We ran r2SCAN-D4/SMD//B3LYP-D4 on Si–H bond cleavage by water, assisted by aqueous H3PO4, in Si(SiH3)3-H (a cluster model of Si) (microsolvated by 3 additional H2O, c(etchant) = 1 mol/L, direct path without an adduct) (remark: this method missed its lab check) and found that its Gibbs energy change ΔG for forming the prereaction complex from the separated reactants at 25 °C is 27.4 kJ mol⁻¹, its G(TS) − ΣG(isolated reactants) at 25 °C for Si–O formation and Si–H scission with transfer of 4 H is 133.2 kJ mol⁻¹ and its Gibbs free energy of the product complex relative to the separated reactants at 25 °C is -13.3 kJ mol⁻¹.

We ran ωB97M-V/C-PCM//B3LYP-D4 on the aqueous cleavage of the Si-O bond of Si(OH)3-OB(OH)3⁻ (a cluster model of borosilicate glass) by water (associative pathway in pure water, 3 extra explicit H2O) (remark: this method missed its lab check) and found that its Gibbs energy change ΔG for forming the prereaction complex from the separated reactants at 25 °C is -10.4 kJ mol⁻¹, its ΔG(INT1, adduct) at 25 °C relative to separated reactants is 66.9 kJ mol⁻¹, its relative Gibbs energy of TS2 (2 H transfers, 25 °C, separated reactants = 0) is 107.7 kJ mol⁻¹, its ΔG(separated reactants → adduct Int2) at 25 °C is 44.2 kJ mol⁻¹, its free energy at 25 °C of the third activated complex (cleavage of the Si-O bond) with the separated reactants taken as zero is 46.9 kJ mol⁻¹ and its Gibbs free energy of the product complex relative to the separated reactants at 25 °C is -5.9 kJ mol⁻¹.

When the aqueous cleavage of the Si-Br bond of Si(SiH3)3-Br (a cluster model of silicon after a halogen's etch) by water (3 further explicit waters, in pure water, associative path) is calculated with PBE0-D3(BJ)/SMD//B3LYP-D4 (remark: this method missed its lab check), the Gibbs energy change ΔG for forming the prereaction complex from the separated reactants at 25 °C is 23.1 kJ mol⁻¹, the free energy ΔG of the reaction intermediate referenced to infinitely separated reactants (adduct, 25 °C) is 14.0 kJ mol⁻¹, the Gibbs free energy of TS2 (Si–Br bond cleavage with H transfer) relative to the separated reactants at 25 °C is 17.6 kJ mol⁻¹ and the Gibbs free energy of the product complex relative to the separated reactants at 25 °C is -1.3 kJ mol⁻¹.

We ran ωB97M-V/SMD//B3LYP-D4 on Si–Ge oxidation by HOCl(aq) in SiGe modeled as the Si(GeH3)(OH)2-GeH3 cluster (stepwise oxidation mechanism, 3 additional explicit waters, etchant concentration 1 mol/L) (remark: this method missed its lab check) and found that its Gibbs energy change ΔG for forming the prereaction complex from the separated reactants at 25 °C is 20.9 kJ mol⁻¹, its free energy ΔG of the reaction intermediate referenced to infinitely separated reactants (adduct, 25 °C) is 70.8 kJ mol⁻¹, its Gibbs energy of the second transition state relative to the separated reactants (Ge-O forms, Si-Ge breaks and O-Cl breaks, 25 °C) is 86.2 kJ/mol and its Gibbs free energy of the product complex relative to the separated reactants at 25 °C is -392.3 kJ mol⁻¹.

We ran PBE0-D3(BJ)/SMD//B3LYP-D4 on HF2⁻ attack on a SiF3-OSi(OSiH3)3 cluster representing SiO2 with Si–O bond rupture in aqueous medium (3 additional explicit H₂O, etchant at 1 mol L⁻¹, associative reaction path) (remark: this method missed its lab check) and found that its Gibbs energy change ΔG for forming the prereaction complex from the separated reactants at 25 °C is 33.0 kJ mol⁻¹, its ΔG(INT1, adduct) at 25 °C relative to separated reactants is -21.3 kJ mol⁻¹, its Gibbs free energy ΔG at 25 °C of the second transition state, in which the Si–F bond forms and hydrogen is transferred, referenced to infinitely separated reactants is 0.9 kJ mol⁻¹, its ΔG(separated reactants → adduct Int2) at 25 °C is -21.3 kJ mol⁻¹, its Gibbs free energy change for forming the third intermediate (adduct) from the isolated reactants at 25 °C is -29.9 kJ mol⁻¹ and its Gibbs free energy of the product complex relative to the separated reactants at 25 °C is -36.0 kJ mol⁻¹.

We ran ωB97M-V/SMD//B3LYP-D4 on Ge–S oxidation by Br2(aq) in GeS2 modeled as the GeH2(OH)-SGeH3 cluster (stepwise oxidation mechanism, 3 additional explicit waters, etchant concentration 1 mol/L) (remark: this method missed its lab check) and found that its Gibbs energy change ΔG for forming the prereaction complex from the separated reactants at 25 °C is 30.6 kJ mol⁻¹, its free energy of INT1 (bond still intact) relative to isolated reactants at 25 °C is 25.1 kJ mol⁻¹, its relative free energy of the bond-cleaved second intermediate bearing a new group on its center (25 °C, sum of isolated reactants set to zero) is -22.4 kJ mol⁻¹, its ΔG(INT3) vs. separated reactants (bond broken, new group on the center, 25 °C) is -16.7 kJ mol⁻¹ and its Gibbs free energy of the product complex relative to the separated reactants at 25 °C is -32.7 kJ mol⁻¹.

We ran ωB97M-V/C-PCM//B3LYP-D4 on the combined attack of HF and H3O⁺ on a Zr(OH)3-OZr(OH)3 cluster representing ZrO2 with Zr–O bond rupture in aqueous medium (with 3 extra waters treated explicitly, 1 mol L⁻¹ preassembled etchant, metal first coordinates the incoming group) (remark: this method missed its lab check; includes the metal's uptake of water; the metal may hold too few waters; forms with a further bridge, which can be much lower, were left out) and found that its Gibbs energy change ΔG for forming the prereaction complex from the separated reactants at 25 °C is -174.6 kJ mol⁻¹, its free energy of the Zr–F bond-forming transition state TS1 relative to the isolated reactants at 25 °C is -126.2 kJ mol⁻¹, its G(intermediate) − G(separated reactants) at 25 °C (bond intact, new non-aqua ligand on the metal) is -228.7 kJ mol⁻¹, its G_rel(TS2) at 25 °C (Zr–O bond rupture, isolated reactants = 0) is -169.6 kJ mol⁻¹ and its Gibbs free energy of the product complex relative to the separated reactants at 25 °C is -171.2 kJ mol⁻¹.

When the aqueous-phase attack of the OH⁻ ion that cleaves the Si–N bond of Si(OH)3-NH2 (a cluster representing silicon nitride) (4 additional explicit H₂O, etchant at 1 mol L⁻¹, associative reaction path) is calculated with PBE0-D3(BJ)/SMD//B3LYP-D4 (remark: this method missed its lab check), the Gibbs energy change ΔG for forming the prereaction complex from the separated reactants at 25 °C is -10.2 kJ mol⁻¹, the relative Gibbs energy of TS1 (Si-O bond forming and H transfer, 25 °C, separated reactants taken as zero) is 44.5 kJ mol⁻¹, the ΔG(INT1, adduct) at 25 °C relative to separated reactants is 14.4 kJ mol⁻¹, the free energy of the hydrogen-transfer transition state TS2 with respect to the isolated reactants at 25 °C is 29.7 kJ mol⁻¹, the ΔG(separated reactants → adduct Int2) at 25 °C is 0.8 kJ mol⁻¹ and the Gibbs free energy change for forming the third intermediate (adduct) from the isolated reactants at 25 °C is -8.3 kJ mol⁻¹.

When the aqueous cleavage of the Si-O bond of Si(OSi(OH)3)F2-OSi(OH)3 (a cluster model of SiO2) by HF with H3O⁺ (1 M pre-complexed etchant, +3 explicit H2O, associative route) is calculated with ωB97M-V/SMD//B3LYP-D4 (remark: this method missed its lab check), the Gibbs energy change ΔG for forming the prereaction complex from the separated reactants at 25 °C is 18.5 kJ mol⁻¹, the relative Gibbs energy of TS1 (Si-F bond forming and H transfer, 25 °C, separated reactants taken as zero) is 46.8 kJ mol⁻¹, the ΔG(INT1, adduct) at 25 °C relative to separated reactants is 23.5 kJ mol⁻¹, the ΔG(separated reactants → adduct Int2) at 25 °C is 37.6 kJ mol⁻¹ and the Gibbs free energy of the product complex relative to the separated reactants at 25 °C is 21.8 kJ mol⁻¹.

When aqueous-phase Si–C scission by HF2⁻ in the Si(OH)3-CH2SiH3 cluster model of SiC or SiCO (1 further explicit water, etchant at 1 mol/L, associative path) is calculated with r2SCAN-D4/SMD//B3LYP-D4 (remark: this method missed its lab check; with so few waters the separated reactants lie too high, so the etchant seems too reactive), the Gibbs energy change ΔG for forming the prereaction complex from the separated reactants at 25 °C is -0.6 kJ mol⁻¹, the free energy of the Si–F bond-forming transition state TS1 relative to the isolated reactants at 25 °C is 51.5 kJ mol⁻¹, the free energy ΔG of the reaction intermediate referenced to infinitely separated reactants (adduct, 25 °C) is 42.6 kJ mol⁻¹, the Gibbs free energy change ΔG on going from the separated reactants to the second TS (Si–C scission and hydrogen transfer) at 25 °C is 122.3 kJ mol⁻¹ and the Gibbs free energy of the product complex relative to the separated reactants at 25 °C is -82.5 kJ mol⁻¹.

We ran r2SCAN-D4/SMD//B3LYP-D4 on the aqueous cleavage of the Si-N bond of Si(NH2)2-NH in the ring Si(NH2)2NH(SiH2NH) (a cluster model of silicon nitride) by HF with H3O⁺ (1 M pre-complexed etchant, +3 explicit H2O, associative route) (remark: this method missed its lab check) and found that its Gibbs energy change ΔG for forming the prereaction complex from the separated reactants at 25 °C is -25.9 kJ mol⁻¹, its relative Gibbs energy of TS1 (Si-F bond forming and H transfer, 25 °C, separated reactants taken as zero) is -16.8 kJ mol⁻¹, its ΔG(INT1, adduct) at 25 °C relative to separated reactants is -71.8 kJ mol⁻¹, its ΔG(separated reactants → adduct Int2) at 25 °C is -122.7 kJ mol⁻¹, its free energy at 25 °C of the third activated complex (cleavage of the Si-N bond) with the separated reactants taken as zero is -119.9 kJ mol⁻¹ and its Gibbs free energy of the product complex relative to the separated reactants at 25 °C is -231.3 kJ mol⁻¹.

We ran ωB97M-V/SMD//B3LYP-D4 on OH⁻-induced Si–O bond scission in Si(OSiH3)2(CH3)–OSiH3 (low-k OSG cluster model) in aqueous solution (3 additional explicit H₂O, etchant at 1 mol L⁻¹, associative reaction path) (remark: this method missed its lab check) and found that its Gibbs energy change ΔG for forming the prereaction complex from the separated reactants at 25 °C is 41.9 kJ mol⁻¹, its free energy of the Si–O bond-forming transition state TS1 relative to the isolated reactants at 25 °C is 55.7 kJ mol⁻¹, its free energy ΔG of the reaction intermediate referenced to infinitely separated reactants (adduct, 25 °C) is 23.5 kJ mol⁻¹, its G_rel(TS2) at 25 °C (Si–O bond rupture, isolated reactants = 0) is 38.1 kJ mol⁻¹ and its Gibbs free energy of the product complex relative to the separated reactants at 25 °C is -3.4 kJ mol⁻¹.

We ran r2SCAN-D4/SMD//B3LYP-D4 on H3O⁺-promoted hydrolysis of the Si–F bond of Si(OH)2F-F in aqueous acid (3 additional explicit H₂O, etchant at 1 mol L⁻¹, associative reaction path) (remark: this method missed its lab check; probably too high, as the hydronium must stay beside the bond) and found that its Gibbs energy change ΔG for forming the prereaction complex from the separated reactants at 25 °C is 26.2 kJ mol⁻¹, its free energy of the Si–O bond-forming transition state TS1 relative to the isolated reactants at 25 °C is 57.3 kJ mol⁻¹, its ΔG(INT1, adduct) at 25 °C relative to separated reactants is 45.6 kJ mol⁻¹, its relative Gibbs energy of TS2 (2 H transfers, 25 °C, separated reactants = 0) is 80.3 kJ mol⁻¹, its ΔG(separated reactants → adduct Int2) at 25 °C is 49.9 kJ mol⁻¹ and its ΔG‡ for Si-F cleavage with H transfer via TS3 measured from the separated reactants at 25 °C is 78.4 kJ mol⁻¹.

When the aqueous cleavage of the Si-O bond of SiF2-O in the ring SiF2O(SiH2O)4 (a cluster model of SiO2) by water (helped by H3PO4) (3 additional explicit H₂O, etchant at 1 mol L⁻¹, associative reaction path) is calculated with ωB97M-V/C-PCM//B3LYP-D4 (remark: this method missed its lab check), the Gibbs energy change ΔG for forming the prereaction complex from the separated reactants at 25 °C is 33.3 kJ mol⁻¹, the relative Gibbs energy of TS1 (Si-O bond forming and H transfer, 25 °C, separated reactants taken as zero) is 68.3 kJ mol⁻¹, the ΔG(INT1, adduct) at 25 °C relative to separated reactants is 60.7 kJ mol⁻¹, the ΔG(separated reactants → adduct Int2) at 25 °C is 48.1 kJ mol⁻¹, the free energy at 25 °C of the third activated complex (cleavage of the Si-O bond) with the separated reactants taken as zero is 70.3 kJ mol⁻¹ and the Gibbs free energy of the product complex relative to the separated reactants at 25 °C is 28.2 kJ mol⁻¹.

When the reaction of H3O⁺(aq) with the SiGe model cluster Ge(SiH3)(OH)2-SiH3 that hydrolyzes the Ge–Si bond (microsolvated by 3 additional H2O, c(etchant) = 1 mol/L, direct path without an adduct) is calculated with PBE0-D3(BJ)/SMD//B3LYP-D4 (remark: this method missed its lab check; probably too high, as the hydronium must stay beside the bond), the Gibbs energy change ΔG for forming the prereaction complex from the separated reactants at 25 °C is 15.7 kJ mol⁻¹, the relative Gibbs energy of the TS at 25 °C (Ge-O formation, Ge-Si cleavage and 3 H transfers, separated reactants = 0) is 185.3 kJ mol⁻¹ and the Gibbs free energy of the product complex relative to the separated reactants at 25 °C is 9.4 kJ mol⁻¹.

When HF-mediated Si–Ge bond scission in the SiGe model cluster SiHF2-GeH3 in water (3 additional explicit H₂O, etchant at 1 mol L⁻¹, associative reaction path) is calculated with ωB97M-V/C-PCM//B3LYP-D4 (remark: this method missed its lab check), the Gibbs energy change ΔG for forming the prereaction complex from the separated reactants at 25 °C is 31.2 kJ mol⁻¹, the ΔG(INT1, adduct) at 25 °C relative to separated reactants is 30.0 kJ mol⁻¹, the G_rel(TS2) at 25 °C (Si–Ge bond rupture, isolated reactants = 0) is 75.8 kJ mol⁻¹, the relative free energy of the bond-cleaved second intermediate bearing a new group on its center (25 °C, sum of isolated reactants set to zero) is 50.8 kJ mol⁻¹, the Gibbs free energy change at 25 °C from the separated reactants to the third transition state (2 H transfers) is 61.3 kJ mol⁻¹ and the Gibbs free energy of the product complex relative to the separated reactants at 25 °C is -70.5 kJ mol⁻¹.